DFT results

* Mo₄Si₃Ge (C2/m): r2SCAN meta-GGA average Mo-site bond length (12 nearest neighbors) 2.813 Å
* ZrMoGe₂Si₂ (C2/m): DFT (PBEsol) average Mo-site bond length (12 nearest neighbors) 2.798 Å
* Ti₃MoAl₄ (C2): r2SCAN meta-GGA average Mo-site bond length (12 nearest neighbors) 2.833 Å
* MoB₃ (C2/m): r2SCAN meta-GGA average Mo-site bond length (12 nearest neighbors) 2.366 Å